Calculated properties

At the transition-state theory on r2SCAN+rVV10 level, the ligand transfer F* + HBr → Br* + HF, which hands Br to a top Ca atom (originally bonded to 7 F) on CaF2(111) slab (1.52 nm² supercell) (remark: this method missed its lab check on barriers; a barrierless path may exist; a higher saddle may lie on the way; the products lie above the transition state; the saddle covers only a later part of the step) shows a log10 of the rate constant of crossing the barrier in s⁻¹ (from the start of the path, 150 °C) of 11.2, a log10 of the rate constant of crossing the barrier in s⁻¹ (from the start of the path, 250 °C) of 11.4 and a log10 of the rate constant of crossing the barrier in s⁻¹ (from the start of the path, 350 °C) of 11.6. According to LAK on r2SCAN geometries, a Ga atom (neighbours O at 1.80, 1.89 and 1.99 Å; H at 1.59 Å; nearest metal Zn at 3.20 Å; 1.59 Å from the defect) at an O vacancy holding one H (charge -1; as H on metal; the missing O was bonded to 2 In, 1 Ga and 1 Zn; nearest metals Ga at 1.7 Å, Zn at 2.6 Å, In at 2.6 Å, In at 3.0 Å and Zn at 3.4 Å) in low-density a-InGaZnO4 (ρ = 4.75 g/cm³) (remark: such values missed their lab check; a learned potential made the glass; it may ionize in a larger cell; metals trap two of the electrons, and in HSE06 such forms are almost never as stable as charge +1; includes a lasting rearrangement of the glass) has a quadrupole coupling C_Q of ⁷¹Ga of 23.0 MHz and a field-gradient asymmetry η of 0.67. According to ωB97M-V//ωB97X-D3(BJ), the gas-phase dissociation MoCl3(PMe3)⁺ → MoCl3⁺ + PMe3 (remark: not checked against measurements) has a dissociation energy at 0 K of 3.89 eV. At the r2SCAN + Kubo-Greenwood on PBEsol geometries level, W randomly substituted for Ta in trigonal Ta2N in P-3m1, no. 164 (mean over directions with stationary atoms, defect-to-lattice-site ratio 3.0:100, or 5% of the tantalum positions) (remark: not checked against measurements; the extrapolation to zero broadening is over 20% unsure) shows a residual resistivity of 8.8 μΩ cm and a residual resistivity per defect concentration of 2.9 μΩ cm per % of sites. At the rev-vdW-DF2 level, 2L α-In2Se3 (tetrahedral sides outward, AbBcA/BaCcB → AbBcA/CbAaC sliding) (ε_biaxial = -2%, registry given bottom first, anions in caps) (remark: not checked against measurements) shows a 2D elastic constant C11 of one layer of 74.1 N/m and a 2D elastic constant C12 of one layer of 32.2 N/m. According to HISS, Rh at the Si position in beta-Si3N4 in P6_3/m, no. 176 (net spin moment: 0 μB for charge -3, 1 μB for charge -4) (remark: one charge is never the lowest (negative U); the spin is unsure; an unsure charge correction; this method missed its lab check) has a transition level above valence band (-3/-4) of 5.31 eV and a transition level below conduction band (-3/-4) of 1.32 eV. At the r2SCAN level, an In atom (bonded to 6 O; 3.82 Å from the defect) at an O vacancy holding one H (charge +1; as H on metal; the missing O was bonded to 3 In and 1 Ga; nearest metals In at 2.0 Å, Ga at 2.0 Å, In at 2.7 Å, In at 3.3 Å and Ga at 3.6 Å) in a-In–Ga–Zn–O with cation ratio In:Ga:Zn = 2:1:1 (remark: not checked against measurements; a learned potential made the glass; without the cell's charged background, about 0.2 eV higher per unit of positive charge; with the core hole its sign may differ) shows an initial-state In 1s binding-energy shift (relative to its element's mean in the defect-free film) of 0.12 eV and an initial-state In 1s binding-energy shift (relative to the same atom without the defect) of 0.02 eV. According to ωB97M-V//PBE0-D3(BJ), the gas-phase reaction Al(C2H5)2F → Al(C2H5)(CH2)F + CH3 (remark: not checked against measurements) has a reaction enthalpy at 298 K of 345.6 kJ/mol. According to r2SCAN, HfO2 in the polar orthorhombic Pca2_1 structure with Al replacing 6.25% and Ti replacing 3.12% of the cations, charge-balanced by vacancies on 1.56% of the O sites (fully relaxed, one Hf29Al2TiO63 SQS, uniform switching through the tetragonal P4_2/nmc structure) (remark: the same calculation in r2SCAN+rVV10 missed its lab check; the tetragonal structure is distorted; real films switch at far lower fields) has an intrinsic coercive field from the path's steepest slope (forward) of 19.9 MV/cm and an intrinsic coercive field from the path's steepest slope (backward) of 7.7 MV/cm. According to optB88-vdW//rev-vdW-DF2, CHCHCC(a) → CHCC(a) + CH(a) on the ruthenium (10-15) surface (remark: not checked against measurements) has a reaction energy (each species adsorbed separately) of -0.15 eV. According to HSE06-D3//r2SCAN+rVV10, CH3 adsorption on Si(100)-2×1 with a single H on each atom of every dimer (coverage 0.85 per nm², reacted: CH4 (with H from the surface, unbound)) (remark: not checked against measurements; other products may be lower) has a reactive adsorption energy from the gas (negative if exothermic) of -1.48 eV. At the ωB97X-D3(BJ) level, gaseous Ga(SiMe3)Cl2 (name: dichloro(trimethylsilyl)gallium) shows a Hirshfeld charge on the Ga atom of 0.38 e, a Hirshfeld charge on the trimethylsilyl ligand of 0.11 e and a Hirshfeld charge on each Cl atom of -0.24 e. According to r2SCAN, an In atom (neighbours O at 2.08, 2.12, 2.16, 2.17 and 2.22 Å; nearest metal In at 3.13 Å; 6.92 Å from the defect) at an O vacancy (charge +1; the missing O was bonded to 2 In and 2 Zn; nearest metals Zn at 2.1 Å, Zn at 2.2 Å, In at 2.3 Å, In at 2.6 Å and Zn at 3.3 Å) in amorphous In-Zn oxide (In:Zn = 1:2) (remark: not checked against measurements; a learned potential made the glass; it may ionize in a larger cell; this method's Ga and In couplings were 30 to 70% too small in two measured radicals; the isotropic part lacks core polarization; this form is never the stable one in HSE06) has an isotropic ¹¹⁵In hyperfine coupling of 191 MHz, a principal ¹¹⁵In hyperfine value (smallest in size) of 186 MHz, a principal ¹¹⁵In hyperfine value (middle in size) of 187 MHz and a principal ¹¹⁵In hyperfine value (largest in size) of 201 MHz. According to PBEsol, a single Ge adatom on bare Ge(100), with buckled dimers (p(2×2)) (remark: the same calculation in r2SCAN+rVV10 missed its lab check on barriers) has a hopping diffusion barrier in the easiest direction of 0.435 eV and a hopping diffusion barrier in the second easiest direction of 0.986 eV. At the HSE06 level, the Si–O complex (Si_Hf–O_i) in monoclinic HfZrO4 in Pc, no. 7 (atomically ordered alloy, global-minimum geometry for each charge state q) (remark: not checked against measurements) shows a relaxation volume (charge 0) of 4.2 Å³, a slope of the formation energy with tensile biaxial strain in the (001) plane (charge 0) of -199 meV/% and a slope of the formation energy with tensile strain under uniaxial stress along [100] (charge 0) of -50 meV/%. At the r2SCAN+rVV10 level, polar orthorhombic (Pca21) ZrO2 with Mg on 6.25% of the cation sites and compensating vacancies on 3.12% of the O sites ((001) film at +2% biaxial strain, one quasi-random Zr30Mg2O62 cell) (remark: not checked against measurements) shows a lattice constant a of 5.344 Å, a lattice constant b of 5.168 Å and a lattice constant c of 5.039 Å. At the r2SCAN-D4/SMD//B3LYP-D4 level, the aqueous cleavage of the Ge-Sn bond of GeH3-SnH3 (a cluster model of GeSn) by HF (3 further explicit waters, etchant at 1 mol/L, an alternative to the lowest path found, direct path with no adduct) (remark: this method missed its lab check; rough, as a constrained structure stands in for a saddle) shows a Gibbs energy barrier at 25 °C (largest rise from the reactants or any minimum reached first) of 139.4 kJ/mol. According to r2SCAN, O migration by the interstitial mechanism in TiAlN2 in I41/amd (at rest O takes a site of N and pushes that atom out, at the highest saddle for diffusion in three dimensions, O next to 1 N and 1 Al, host N displaced off the lattice sites) has a vibrational energy ħω of O in the fixed host (lower of two modes across the path) of 88 meV and a vibrational energy ħω of O in the fixed host (higher of two modes across the path) of 101 meV. According to transition-state theory on rev-vdW-DF2//r2SCAN+rVV10, the reaction [C5H13O2Si]* + Ru(tmm)(CO)3 → [C5H13O2Si]Ru(tmm)(CO)2* + CO (Ru(tmm)(CO)3 = tricarbonyl(trimethylenemethane)ruthenium) at a full inhibitor layer of trimethoxy(propyl)silane (bound by Si(nPr)(OMe)3 + H* → SiC5H13O2* + CH4O; 1.6 per nm²) on amorphous Ta2O5 surface with an OH density of 4.7 nm⁻² (cell footprint 1.27 nm², gas pressure set to 10 Pa) (remark: not checked against measurements; an unconfirmed saddle; one patch of a glass that a learned potential made; the slab has a lower form; with estimated vibrations) has a log10 of the rate constant of the reaction from the adsorbed state in s⁻¹ (250 °C) of -4.9. At the PBE0-D3(BJ)//ωB97X-D3(BJ) level, gaseous Nb(O)H3 (name: trihydridooxoniobium) (remark: not checked against measurements) shows a vertical ionization energy of 11.45 eV, an adiabatic ionization energy (the cation is rearranged) of 8.26 eV, a vertical electron affinity of 1.11 eV, an adiabatic electron affinity of 1.54 eV and an anion vertical detachment energy of 1.86 eV. At the PBEsol level, an adsorbed Mo monomer on Ti(0001) stretched biaxially by 1.5% (remark: functionals disagree on its spin) shows a distance to the nearest Ti atom (at the easiest hop's saddle) of 2.25 Å, a height above the clean surface's outermost atom (at the easiest hop's saddle) of 1.47 Å and a magnitude of its Hirshfeld spin moment (at the easiest hop's saddle) of 0.01 μB. According to r2SCAN ΔSCF on r2SCAN+rVV10 geometries, an Al atom (bonded to 3 O, and to O of the surface) of intact adsorbed Al(OMe)3 on (101)-oriented α-cristobalite SiO2 with a single-silanol surface concentration of 4.9 × 10¹⁴ cm⁻² (surface coverage 0.61 nm⁻²) (remark: its lab check passed, but had no case like this; its calibration, in a metal, may not carry over) has a core-level Al 2p3/2 binding energy (from the vacuum level of the adsorbate-free surface, calibrated to one measured line) of 79.67 eV. At the r2SCAN+rVV10 level, a 4-atom Mn cluster on bare Ti-terminated TiN(111) (lowest-lying isomer found, unreacted with the support) (remark: this method missed its lab check; the slab's magnetism may be an artefact) shows a binding energy per atom against isolated adatoms (positive if bound) of 0.31 eV, an energy to detach one atom as an isolated adatom of 0.38 eV, a binding energy per atom against free atoms (positive if bound) of 3.36 eV and an energy to split into adsorbed clusters of 2 and 2 atoms of 1.35 eV. At the PBEsol ΔSCF on r2SCAN+rVV10 geometries level, a C atom (in C3H10NSi; bonded to 3 H and Si; one of 2 alike) of reacted SiMe3(NHSiMe3) (split into C3H10NSi (on Ta) and C3H9Si (on Ta)) on adsorbate-free cubic-phase TaN(100) with structural distortion (surface coverage 0.65 nm⁻²) (remark: its lab check passed, but had no case like this; the thin slab distorts; the surface is metastable, as it has a lower form; the slab is probably too thin, so it may be 0.4 eV off; other products may be lower; the hole is probably overscreened in this small cell; a charge-transfer final state, so the main line may lie higher) shows a core-level C 1s binding energy (from the Fermi level, calibrated to one measured line) of 285.12 eV. According to one-shot HSE06 on r2SCAN+rVV10 orbitals and geometries, I41/amd TiO2 (anatase) as a freestanding (101) slab 4 cation layers thick (2×1 slab model with a 39 Å² cross section, 4 HF added to each of its two faces) (remark: not checked against measurements; some molecules are loosely bound and turn easily; sensitive to the arrangement of H) has a change in ionisation energy from the bare film (from the bulk band edge, mean of both faces) of 0.83 eV. At the r2SCAN+rVV10 level, a surface O atom (bonded to 2 Ir, and to Si of the adsorbate; 0.5 Å above the adsorbate-free surface's top heavy atom) beside intact adsorbed SiH2 on (2×2)-O_fcc/Ir(111) at θ_O = 0.25 (surface coverage 0.98 nm⁻²) (remark: at best metastable, as a reacted form is lower; a bond of the surface opens) shows a bond length O-Ir of 2.18 Å and a bond length O-Si (to the adsorbate) of 1.70 Å. According to LAK + Landauer transport, Ag at the Σ3(112)[1-10] symmetric tilt GB in fcc Cu (substitutional at Cu site, 6.39 solute atoms/nm²) (remark: the same calculation in r2SCAN missed its lab check on pure metals' clean boundaries; the solute changed the boundary's structure; may not be converged) has a specific resistance added to the clean boundary's of 0.065 fΩ m², a specific resistance of 0.174 fΩ m², a mean electron reflection probability of 16.4 % and a Landauer conductance per area of 0.9412 ×10¹⁵ S/m². At the ωB97M-V//ωB97X-D3(BJ) level, NH2⁻ formation from gaseous SiCl2(NH2) by electron-induced ion-pair dissociation, leaving SiCl2⁺ (remark: not checked against measurements) shows a thermochemical threshold energy at 0 K of 11.57 eV. According to ωB97M-V/SMD//B3LYP-D4, the intermediate in the aqueous cleavage of the Ge-F bond of [GeF5-F]²⁻ by OH⁻ (3 further explicit waters, etchant at 1 mol/L, dissociative path; at this point: with the bond broken and nothing in its place) (remark: continuum solvation is poor at so high a charge) has an intrinsic atomic orbital charge on the central Ge of 1.97 e and an intrinsic atomic orbital charge on the leaving F of -0.74 e. According to optB88-vdW//rev-vdW-DF2, H2 bound to the silicon-terminated (10-11) face of hexagonal-phase MoSi2 (remark: the same calculation in rev-vdW-DF2 missed its lab check) has an adsorption energy (negative if bound) of -0.08 eV. At the ωB97M-V/SMD//B3LYP-D4 level, the second intermediate in the aqueous cleavage of the Si-N bond of Si(NHSiH3)(NH2)2-NHSiH3 (a cluster model of silicon nitride) by HF with H3O⁺ (3 further explicit waters, etchant at 1 mol/L, its parts already together, associative path; at this point: adduct) shows a Si-N Wiberg bond order (bond to the leaving group) of 0.67, an intrinsic atomic orbital charge on the central Si of 1.75 e and an intrinsic atomic orbital charge on the leaving N of -1.18 e. At the HSE06 on r2SCAN geometries level, an O atom (neighbours Ga at 1.89 Å (which has 4 O), In at 2.20 Å (5 O), In at 2.24 Å (5 O); 2.34 Å from the defect) at an O vacancy (charge +1; the missing O was bonded to 3 In; nearest metals In at 2.0 Å, In at 2.2 Å, In at 2.8 Å, Ga at 3.3 Å and Ga at 3.9 Å) in amorphous In-Ga-Zn oxide (In:Ga:Zn = 1:2:1) (remark: not checked against measurements; a learned potential made the glass; this form is never the stable one in HSE06) shows an isotropic ¹⁷O hyperfine coupling of -76.6 MHz, a principal ¹⁷O hyperfine value (smallest in size) of -66.6 MHz, a principal ¹⁷O hyperfine value (middle in size) of -66.9 MHz and a principal ¹⁷O hyperfine value (largest in size) of -96.4 MHz.